First-principles data

HSE03 run on aluminium sulfide (space group R-3), lattice parameters set to Cr2S3 values finished: computed band gap = 2.90 eV [experimental value: unstrained Al2S3 (α, P61): band gap = 4.1 eV (300 K)]
PBE0@PBE run on Pb4Nb2O9 (space group P-3m1) finished: computed band gap = 4.18 eV
DFT-PBE run on TlNaCl2 (space group R-3m), on the lattice of KNaCl2 finished: computed band gap = 3.23 eV
DFT (LDA) run on WMo2Al (space group Ama2), ε_[001] = -1.2%, uniaxial finished: computed band gap = 0.00 eV
DFT-HSE06 run on YTi4Cu3O12 (space group Im-3), ε_[111] = +1.6%, uniaxial finished: computed band gap = 0.00 eV
PBE0@PBE run on 14H-silicon carbide, -0.75% equibiaxial strain in (10-10) finished: computed band gap = 3.33 eV [experimental value: unstrained SiC (hexagonal, P63mc): band gap = 3.26 eV]
r2SCANh run on MnSe2O6 (space group P21/c), +1.5% uniaxial strain along [001] finished: computed band gap = 2.70 eV
DFT (LDA) run on ZrTi (space group Pm-3m), at 5 GPa finished: computed band gap = 0.00 eV
DFT-PBEsol run on CaCdSn2O6 (space group R3) finished: computed band gap = 1.62 eV
HSE06@PBE run on SeO2 (space group Pmc21), +2% biaxial strain in the (001) plane (remark: doubtful: the step to a band edge, which was taken from another method's bands, may not hold here) finished: computed band gap = 4.81 eV
HSE06@PBE run on InGaAlN3 (space group P3m1) finished: computed band gap = 1.87 eV
LDA (VWN) run on LiLaAg2 (space group P4/mmm), ε_[110] = -1.6%, uniaxial finished: computed band gap = 0.00 eV